{"compound": "Cr2Rh3Ir3", "space_group": "P-6m2, #187", "method": "r2SCAN", "⟨V_Bader⟩(Cr) [Å3]": 9.1, "⟨V_Bader⟩(Rh) [Å3]": 14.2, "⟨V_Bader⟩(Ir) [Å3]": 16.0}
{"compound": "Sr2CuCrO3S", "space_group": "P4/nmm, #129", "method": "r2SCAN", "⟨V_Bader⟩(Sr) [Å3]": 16.2, "⟨V_Bader⟩(Cu) [Å3]": 12.5, "⟨V_Bader⟩(Cr) [Å3]": 8.3, "⟨V_Bader⟩(O) [Å3]": 13.5, "⟨V_Bader⟩(S) [Å3]": 22.9}
{"compound": "BaSn2O3", "space_group": "C2", "method": "r2SCAN", "⟨V_Bader⟩(Ba) [Å3]": 26.3, "⟨V_Bader⟩(Sn) [Å3]": 26.8, "⟨V_Bader⟩(O) [Å3]": 15.9}
{"compound": "RbCoCrTe3", "space_group": "P21/m, #11", "method": "r2SCAN+rVV10", "⟨V_Bader⟩(Rb) [Å3]": 28.8, "⟨V_Bader⟩(Co) [Å3]": 14.2, "⟨V_Bader⟩(Cr) [Å3]": 12.1, "⟨V_Bader⟩(Te) [Å3]": 39.6}
{"compound": "SrRhGa4", "space_group": "Pmma, #51", "method": "r2SCAN", "⟨V_Bader⟩(Sr) [Å3]": 18.8, "⟨V_Bader⟩(Rh) [Å3]": 20.4, "⟨V_Bader⟩(Ga) [Å3]": 19.3}
{"compound": "LaYCo2Si2", "space_group": "P4mm, #99", "method": "r2SCAN", "⟨V_Bader⟩(La) [Å3]": 24.7, "⟨V_Bader⟩(Y) [Å3]": 17.8, "⟨V_Bader⟩(Co) [Å3]": 13.8, "⟨V_Bader⟩(Si) [Å3]": 21.7}
{"compound": "K2TlInSe4", "space_group": "I-4, #82", "method": "r2SCAN+rVV10", "⟨V_Bader⟩(K) [Å3]": 23.1, "⟨V_Bader⟩(Tl) [Å3]": 26.1, "⟨V_Bader⟩(In) [Å3]": 21.3, "⟨V_Bader⟩(Se) [Å3]": 40.7}
{"compound": "Sc6Zn23Si", "space_group": "Fm-3m", "method": "r2SCAN", "⟨V_Bader⟩(Sc) [Å3]": 11.7, "⟨V_Bader⟩(Zn) [Å3]": 16.1, "⟨V_Bader⟩(Si) [Å3]": 26.7}
{"compound": "ordered Cu3Sn0.5Ge0.5", "space_group": "P-6m2, #187", "method": "r2SCAN", "⟨V_Bader⟩(Cu) [Å3]": 12.1, "⟨V_Bader⟩(Sn) [Å3]": 17.4, "⟨V_Bader⟩(Ge) [Å3]": 16.0}
{"compound": "La2NiRh4Sb3", "space_group": "P-4m2, #115", "method": "r2SCAN", "⟨V_Bader⟩(La) [Å3]": 21.8, "⟨V_Bader⟩(Ni) [Å3]": 14.4, "⟨V_Bader⟩(Rh) [Å3]": 20.7, "⟨V_Bader⟩(Sb) [Å3]": 21.7}
{"compound": "C44H24N4", "space_group": "P-1, #2", "method": "r2SCAN+rVV10", "⟨V_Bader⟩(C) [Å3]": 10.4, "⟨V_Bader⟩(H) [Å3]": 6.7, "⟨V_Bader⟩(N) [Å3]": 22.4}
{"compound": "CuMn5S8", "space_group": "F-43m, #216", "method": "r2SCAN", "⟨V_Bader⟩(Cu) [Å3]": 13.9, "⟨V_Bader⟩(Mn) [Å3]": 10.5, "⟨V_Bader⟩(S) [Å3]": 23.2}
{"compound": "Zr3InN", "space_group": "Cmcm, #63", "method": "r2SCAN", "⟨V_Bader⟩(Zr) [Å3]": 16.8, "⟨V_Bader⟩(In) [Å3]": 29.4, "⟨V_Bader⟩(N) [Å3]": 12.7}
{"compound": "Ho6FeBi2", "space_group": "P-62m, #189", "method": "r2SCAN+rVV10", "⟨V_Bader⟩(Ho) [Å3]": 21.5, "⟨V_Bader⟩(Fe) [Å3]": 32.5, "⟨V_Bader⟩(Bi) [Å3]": 40.8}
{"compound": "Y2AsO", "space_group": "Pmmn, #59", "method": "r2SCAN", "⟨V_Bader⟩(Y) [Å3]": 16.0, "⟨V_Bader⟩(As) [Å3]": 36.2, "⟨V_Bader⟩(O) [Å3]": 15.7}
{"compound": "Y4CoGa", "space_group": "C2/c, #15", "method": "r2SCAN", "⟨V_Bader⟩(Y) [Å3]": 22.0, "⟨V_Bader⟩(Co) [Å3]": 29.2, "⟨V_Bader⟩(Ga) [Å3]": 39.3}